Calculated properties

| Compound | Space group | Functional | Remark | net magnetization [μB/atom] |
|---|---|---|---|---|
| KAlSiO₄ | No. 173 | DFT-r2SCAN | - | 0.00 |
| HfNiPdAl | No. 129 | DFT-r2SCAN | - | 0.00 |
| Li₂Mn₃V₂Cl₁₂ | No. 149 | DFT-PBE | - | 0.47 |
| Cs₃P₇ | No. 146 | r2SCAN+rVV10 | - | 0.00 |
| Ga₂Zr₃N₄ | No. 166 | DFT-PBE | - | 0.00 |
| Ta₄Re₅ | No. 139 | DFT-PBE | - | 0.00 |
| Cs2KNiF6 | I4/mmm | r2SCAN+U | the magnetic order is undecided | 0.10 |
| CaSi₂O₂(OH)₆ | No. 1 | r2SCAN+rVV10 | - | 0.00 |
| Mn₂RhIn | No. 139 | DFT-r2SCAN | - | 0.00 |
| ThCo2Be2 | I4/mmm | DFT-PBE | - | 0.00 |
| Cr₄OS₅ | No. 5 | DFT-r2SCAN | - | 0.00 |
| CrV₃AsSe₃ | No. 6 | DFT-r2SCAN | - | 0.00 |
| CrVO₅ | No. 129 | r2SCAN+U | - | 0.00 |
| CaBe(OH)₄ | No. 9 | r2SCAN+rVV10 | - | 0.00 |
| K10Pd2S7 | P-1 | r2SCAN+rVV10 | - | 0.00 |
| CdNiTc2O6 | Pc | r2SCAN+U | - | 0.00 |